Calculated properties

* surface step H2O* + O* → 2 OH* on the Rh(111) surface at a preadsorbed O coverage of 11.9 nm⁻², 1.01 nm² surface supercell: harmonic transition-state theory on rev-vdW-DF2 (remark: this method missed its lab check on clean surfaces' barriers; the layer rearranges into a higher form than its reference, and a lower one may exist) 200 °C forward rate constant per site at unit coverages, log10(k/s⁻¹) 4.9, 300 °C forward rate constant per site at unit coverages, log10(k/s⁻¹) 6.3, 400 °C forward rate constant per site at unit coverages, log10(k/s⁻¹) 7.3, log10 of the backward rate constant in site⁻¹ s⁻¹ at 300 °C and unit coverages 13.1